{"formula": "CrTe", "case": "(10-10) film, about 10 Å thick, with S for the outermost Te", "xc": "LDA", "electronic density of states near the Fermi level (within about 0.2 eV) [states/eV per atom]": 0.721, "electron spin polarization in an energy window around EF [%]": 35.80, "largest on-site spin moment [Bohr magnetons]": 3.623}
{"formula": "B2 ScRu", "xc": "PBE", "electronic density of states near the Fermi level (within about 0.2 eV) [states/eV per atom]": 0.873, "average Fermi velocity [10⁵ m/s]": 5.414}
{"formula": "CuAl4", "sg": "Immm", "case": "(001) surface, 7.0 Å film", "xc": "PBEsol", "electronic density of states near the Fermi level (within about 0.2 eV) [states/eV per atom]": 0.427}
{"formula": "CSi2", "sg": "Imma", "xc": "PBEsol", "electronic density of states near the Fermi level (within about 0.2 eV) [states/eV per atom]": 0.293}
{"formula": "W-Co compound WCo3", "sg": "Pm-3m, no. 221", "case": "(111) surface, slab thickness = 8.3 Å", "xc": "PBE", "electronic density of states near the Fermi level (within about 0.2 eV) [states/eV per atom]": 1.046, "electron spin polarization in an energy window around EF [%]": -49.61, "largest on-site spin moment [Bohr magnetons]": 0.693}
{"formula": "FeB-type YNi", "sg": "Pnma", "xc": "PBEsol", "remark": "doubtful: the k-mesh, or the interpolation on it, may be too coarse", "electronic density of states near the Fermi level (within about 0.2 eV) [states/eV per atom]": 0.748}
{"formula": "Pt-Hg compound Pt3Hg", "sg": "Pm-3m, no. 221", "case": "(111) surface, slab thickness = 11.6 Å", "xc": "optB88-vdW", "electronic density of states near the Fermi level (within about 0.2 eV) [states/eV per atom]": 1.053}
{"formula": "PtNiGeSi", "sg": "Pmc21, no. 26", "case": "(010) surface, slab thickness = 17.7 Å", "xc": "PBE", "electronic density of states near the Fermi level (within about 0.2 eV) [states/eV per atom]": 0.402}
{"formula": "tungsten", "sg": "Im-3m, no. 229", "case": "(111) surface, slab thickness = 3.6 Å", "xc": "PBE", "electronic density of states near the Fermi level (within about 0.2 eV) [states/eV per atom]": 1.725}
{"formula": "Mo-Pt-Ni compound MoPtNi", "sg": "Imm2, no. 44", "case": "(100) surface, slab thickness = 6.7 Å", "xc": "PBE", "electronic density of states near the Fermi level (within about 0.2 eV) [states/eV per atom]": 1.103}
{"formula": "η-AuSn4", "sg": "Ccce, no. 68", "xc": "r2SCAN", "electronic density of states near the Fermi level (within about 0.2 eV) [states/eV per atom]": 0.412}
{"formula": "C49 titanium disilicide", "sg": "Cmcm, no. 63", "case": "(100) surface, slab thickness = 8.9 Å", "xc": "PBE", "electronic density of states near the Fermi level (within about 0.2 eV) [states/eV per atom]": 0.584}
{"formula": "Co-Cu-Al compound CoCuAl", "sg": "F-43m, no. 216", "case": "(110) surface, slab thickness = 3.9 Å", "xc": "r2SCAN", "electronic density of states near the Fermi level (within about 0.2 eV) [states/eV per atom]": 0.554, "electron spin polarization in an energy window around EF [%]": -28.44, "largest on-site spin moment [Bohr magnetons]": 1.536}
{"formula": "NbNBr", "sg": "P3m1, no. 156", "case": "2D slab, layer count 1", "xc": "PBE+D3(BJ)", "electronic density of states near the Fermi level (within about 0.2 eV) [states/eV per atom]": 1.319}
{"formula": "CoPdGeSi", "sg": "P4mm, no. 99", "xc": "PBE", "remark": "doubtful", "electronic density of states near the Fermi level (within about 0.2 eV) [states/eV per atom]": 0.520}
{"formula": "lutetium", "sg": "P63/mmc, no. 194", "case": "(0001) surface, slab thickness = 16.4 Å", "xc": "PBE+SOC", "electronic density of states near the Fermi level (within about 0.2 eV) [states/eV per atom]": 2.093}
{"formula": "zinc-blende gallium bismuthide", "sg": "F-43m, no. 216", "xc": "r2SCAN", "electronic density of states near the Fermi level (within about 0.2 eV) [states/eV per atom]": 0.063}
{"formula": "CrB-type calcium monosilicide", "case": "(001) surface, slab thickness = 9.7 Å", "xc": "r2SCAN", "remark": "doubtful", "electronic density of states near the Fermi level (within about 0.2 eV) [states/eV per atom]": 0.209}
{"formula": "NaLaNi2O4", "sg": "Amm2", "xc": "PBE", "electronic density of states near the Fermi level (within about 0.2 eV) [states/eV per atom]": 0.351, "electron spin polarization in an energy window around EF [%]": -31.47, "largest on-site spin moment [Bohr magnetons]": 0.397}
{"formula": "trigonal barium disilicide", "sg": "P-3m1, no. 164", "case": "(11-20) surface, slab thickness = 8.1 Å", "xc": "LDA", "electronic density of states near the Fermi level (within about 0.2 eV) [states/eV per atom]": 0.379}
{"formula": "Li-Mg compound LiMg2", "sg": "P-3m1, no. 164", "case": "(10-10) surface, slab thickness = 5.5 Å", "xc": "PBEsol", "electronic density of states near the Fermi level (within about 0.2 eV) [states/eV per atom]": 0.555}
{"formula": "Ta2W3", "sg": "Fmmm", "case": "(010) surface, 4.6 Å film", "xc": "PBE", "electronic density of states near the Fermi level (within about 0.2 eV) [states/eV per atom]": 1.267}
{"formula": "niobium diselenide", "sg": "P63/mmc, no. 194", "xc": "LDA", "electronic density of states near the Fermi level (within about 0.2 eV) [states/eV per atom]": 0.857}
{"formula": "TaInS2", "sg": "P-6m2", "case": "(11-20) surface, 9.8 Å film", "xc": "PBE", "electronic density of states near the Fermi level (within about 0.2 eV) [states/eV per atom]": 0.382}
{"formula": "face-centered cubic gold", "case": "(001) surface, slab thickness = 12.4 Å", "xc": "rSCAN", "electronic density of states near the Fermi level (within about 0.2 eV) [states/eV per atom]": 0.251}
{"formula": "Rh-Co compound RhCo", "sg": "P-6m2, no. 187", "case": "(11-20) surface, slab thickness = 9.2 Å", "xc": "PBEsol", "remark": "doubtful", "electronic density of states near the Fermi level (within about 0.2 eV) [states/eV per atom]": 1.296}
{"formula": "zirconium tantalum carbide ZrTaC2", "sg": "P4/mmm, no. 123", "xc": "PBE", "electronic density of states near the Fermi level (within about 0.2 eV) [states/eV per atom]": 0.288}
{"formula": "fcc rhodium", "case": "(111) surface, slab thickness = 6.6 Å", "xc": "PBEsol", "remark": "doubtful: the k-mesh, or the interpolation on it, may be too coarse", "electronic density of states near the Fermi level (within about 0.2 eV) [states/eV per atom]": 1.630}
{"formula": "Ca-Ag-Ga compound Ca2AgGa", "sg": "Amm2, no. 38", "case": "(010) surface, slab thickness = 4.1 Å", "xc": "PBEsol", "electronic density of states near the Fermi level (within about 0.2 eV) [states/eV per atom]": 0.730}
{"formula": "Ca-In compound CaIn", "sg": "I4/mmm, no. 139", "xc": "PBEsol", "electronic density of states near the Fermi level (within about 0.2 eV) [states/eV per atom]": 0.416}
{"formula": "WSiC2", "sg": "R3m", "xc": "rev-vdW-DF2", "electronic density of states near the Fermi level (within about 0.2 eV) [states/eV per atom]": 0.391, "average Fermi velocity [10⁵ m/s]": 3.453}
{"formula": "palladium", "case": "(10-10) surface slab, ≈14 Å thick, Pd → Rh substitution at the outermost Pd sites", "xc": "r2SCAN", "electronic density of states near the Fermi level (within about 0.2 eV) [states/eV per atom]": 2.051}